First-principles data

HSE06 run on ZrMn2Ge2, film, in (100) orientation,, ≈8-Å-thick layer with the outermost Mn substituted by Ni, indices in the ordered crystal's lattice basis finished: computed E_gap = 0.0 eV
HSEsol run on monoclinic Au3Pd4Ta2 [C2/m, no. 12], (001) surface plane, slab thickness = 16.3 Å (remark: doubtful: it includes the strain energy of another functional's geometry) finished: surface energy γ = 2.0 J/m²
OFR2 run on trigonal Zr5Te6 [P-3m1, no. 164], S_Te (site 3 of 3), 1/18 substitution finished: DOS within ~0.4 eV of EF = 0.597 states/eV per atom
HSE06 run on rhombohedral AlIn3As2Sb2 [R3m, no. 160], Ga_In (next to 1 As and 3 Sb), 1/12 substitution finished: computed E_LUMO − E_HOMO = 0.100 eV